Calculated properties

Q: What does DFT-r2SCAN give for Ta3AlC2 MAX phase (+3.6% biaxial strain in the (0001) plane)?
A: The strain perpendicular to the (0001) plane is -2.907 %.